First-principles data

Formula; System; Method; Remark; log stability constant (log₁₀ K) at 25 °C
ligand substitution reaction [Fe(NH3)4(H2O)2]³⁺ + NH3 → [Fe(NH3)5(H2O)]³⁺ + H2O in water; -; PBE0-D3(BJ)/SMD//B3LYP-D4 with 12 explicit outer waters; "the same calculation in ωB97M-V/SMD missed its lab check; the method's mean absolute error on like measurements is 2.2 log units"; -2.3
the aqueous equilibrium [Ga(H2O)6]³⁺ + C3H4N2 ⇌ [Ga(C3H4N2)(H2O)5]³⁺ + H2O; ligand, in any protonation state: pyrazole; r²SCAN-D4/SMD//B3LYP-D4 with no outer waters; "the same calculation in ωB97M-V/SMD missed its lab check; the method's mean absolute error on like measurements is 8.8 log units"; 3.1